Calculated properties

LiCaMg4Pd (space group Cmcm, #63) by DFT-PBEsol => computed band gap 0.00 eV
Ge5Te6 (space group Cc, #9) by DFT-HSE06 => computed band gap 0.59 eV
BeAl4S7 (space group C2/m, #12) by DD-RSH-CAM => computed band gap 1.89 eV
ScTaO4 (space group I41/a, #88) by DFT-HSE06 => computed band gap 5.48 eV